[r2SCAN meta-GGA] SrAuSn2 (#63), -1% uniaxial strain along [100]: longest Au bond length in the first coordination shell = 2.834 angstrom, average lateral strain = 0.266 %
[r2SCAN meta-GGA] Nb4Au (#69), +1.2% uniaxial strain along [001]: longest Au bond length in the first coordination shell = 3.418 angstrom, average lateral strain = -0.442 %
[r2SCAN meta-GGA] NiAuIn (#74), +0.8% uniaxial strain along [010]: longest Au bond length in the first coordination shell = 3.349 angstrom, average lateral strain = -0.274 %
[r2SCAN meta-GGA] Ca5Au2 (#15), -2.4% uniaxial strain along [010]: longest Au bond length in the first coordination shell = 3.648 angstrom, average lateral strain = 0.812 %
[r2SCAN meta-GGA] Au4InSb3 (#65), +0.75% biaxial strain in the (010) plane: longest Au bond length in the first coordination shell = 2.881 angstrom, out-of-plane strain ε_⊥ for the (010) orientation = -0.392 %
[r2SCAN meta-GGA] CuNi2AuIn2 (#65), -3% uniaxial strain along [001]: longest Au bond length in the first coordination shell = 3.115 angstrom, average lateral strain = 1.992 %
[DFT (PBEsol)] UAu2 (#65), +1% biaxial strain in the (001) plane: longest Au bond length in the first coordination shell = 3.155 angstrom, out-of-plane strain ε_⊥ for the (001) orientation = -0.812 %
[r2SCAN meta-GGA] CaLaAuSSe2 (#63), at 2 GPa: longest Au bond length in the first coordination shell = 2.592 angstrom, volume change = -3.377 %
[r2SCAN meta-GGA] Au8In2Bi (#2), -1.6% biaxial strain in the (100) plane: longest Au bond length in the first coordination shell = 3.402 angstrom
[r2SCAN meta-GGA] eta-AuSn4 (#68), +3.6% uniaxial strain along [100]: longest Au bond length in the first coordination shell = 2.921 angstrom, average lateral strain = -1.213 %
[r2SCAN meta-GGA] PdCu3Au (Cm), at 12 GPa: longest Au bond length in the first coordination shell = 2.700 angstrom, volume change = -6.042 %
[DFT (PBEsol)] Na2AuCoO4 (#6), at 8 GPa: longest Au bond length in the first coordination shell = 1.972 angstrom, volume change = -15.10 %
[DFT (PBEsol)] CrAu5 (#65): longest Au bond length in the first coordination shell = 2.952 angstrom
[r2SCAN meta-GGA] CaAu4In2 (I4/mmm), -2% biaxial strain in the (100) plane (remark: doubtful): longest Au bond length in the first coordination shell = 3.038 angstrom
[r2SCAN+D3(BJ)] AuCl3 (#14), +1% biaxial strain in the (001) plane: longest Au bond length in the first coordination shell = 2.356 angstrom, out-of-plane strain ε_⊥ for the (001) orientation = -1.082 %
[DFT (PBEsol)] Au2InBi2 (#11), -0.8% biaxial strain in the (100) plane: longest Au bond length in the first coordination shell = 3.373 angstrom, out-of-plane strain ε_⊥ for the (100) orientation = 1.040 %
[r2SCAN meta-GGA] Mg8Cu5AuGe2 (#12), at 8 GPa: longest Au bond length in the first coordination shell = 2.697 angstrom, volume change = -8.474 %
[HSE06 hybrid DFT] SrAu2GeO4 (#23), -1% uniaxial strain along [010]: longest Au bond length in the first coordination shell = 2.056 angstrom, average lateral strain = 0.294 %
[r2SCAN meta-GGA] ZrAu3 (Pmmn), -3% biaxial strain in the (010) plane: longest Au bond length in the first coordination shell = 3.267 angstrom, out-of-plane strain ε_⊥ for the (010) orientation = 4.763 %
[HSE06+D3] C8H20AuF6N4P (#12), at 3 GPa: longest Au bond length in the first coordination shell = 2.040 angstrom, volume change = -12.99 %
[r2SCAN meta-GGA] Sr4AuZn3 (Pmm2), -3% biaxial strain in the (001) plane: longest Au bond length in the first coordination shell = 2.676 angstrom, out-of-plane strain ε_⊥ for the (001) orientation = 4.392 %
[HSE06 hybrid DFT] RbZnAuTe2 (#67), +2.4% biaxial strain in the (010) plane: longest Au bond length in the first coordination shell = 2.599 angstrom, out-of-plane strain ε_⊥ for the (010) orientation = -1.968 %
[r2SCAN meta-GGA] CoPdAu2Sn4 (#12), -1.6% biaxial strain in the (100) plane: longest Au bond length in the first coordination shell = 2.897 angstrom, out-of-plane strain ε_⊥ for the (100) orientation = 1.400 %
[r2SCAN meta-GGA] NiPtAu2Ag4 (#6), -3% biaxial strain in the (001) plane: longest Au bond length in the first coordination shell = 3.008 angstrom, out-of-plane strain ε_⊥ for the (001) orientation = 2.871 %
[HSE06 hybrid DFT] LaAuO2 (Pnnm), +1% biaxial strain in the (010) plane: longest Au bond length in the first coordination shell = 2.001 angstrom, out-of-plane strain ε_⊥ for the (010) orientation = -0.692 %
[r2SCAN meta-GGA] YAuSnS3 (#63), -0.75% biaxial strain in the (001) plane: longest Au bond length in the first coordination shell = 2.334 angstrom, out-of-plane strain ε_⊥ for the (001) orientation = 0.292 %
[DFT (PBEsol)] EuAu (#63), -1.6% biaxial strain in the (001) plane: longest Au bond length in the first coordination shell = 3.128 angstrom, out-of-plane strain ε_⊥ for the (001) orientation = 1.857 %
[r2SCAN meta-GGA] W2Au10Zn3Pd (#38), -1.5% biaxial strain in the (001) plane: longest Au bond length in the first coordination shell = 3.097 angstrom, out-of-plane strain ε_⊥ for the (001) orientation = 2.258 %
[DFT (PBEsol)] Co2Au3In2Bi (#25), at 8 GPa: longest Au bond length in the first coordination shell = 3.330 angstrom, volume change = -7.553 %
[HSE06 hybrid DFT] AuRhGeS4 (#74), -2.25% biaxial strain in the (100) plane: longest Au bond length in the first coordination shell = 2.438 angstrom, out-of-plane strain ε_⊥ for the (100) orientation = 1.985 %
[r2SCAN meta-GGA] Y2Au3Si (#25), +1% biaxial strain in the (100) plane: longest Au bond length in the first coordination shell = 3.553 angstrom, out-of-plane strain ε_⊥ for the (100) orientation = -0.963 %
[r2SCAN meta-GGA] Ta4Pd3Au (Pm), -0.5% biaxial strain in the (100) plane: longest Au bond length in the first coordination shell = 2.790 angstrom